{"compound": "YLuN2", "space_group": "P-3m1", "system": "at 16 GPa", "method": "r2SCAN meta-GGA", "change in volume [%]": -7.452}
{"compound": "Ba4CuAgAu2O8", "space_group": "I4/mmm", "system": "P = 2.5 GPa", "method": "r2SCAN meta-GGA", "change in volume [%]": -3.130}
{"compound": "TiCoGe", "space_group": "P-62m", "system": "P = 2.5 GPa", "method": "r2SCAN meta-GGA", "change in volume [%]": -1.373}
{"compound": "KCdCO3F", "space_group": "P-6m2", "system": "P = 3 GPa", "method": "r2SCAN meta-GGA", "change in volume [%]": -3.809}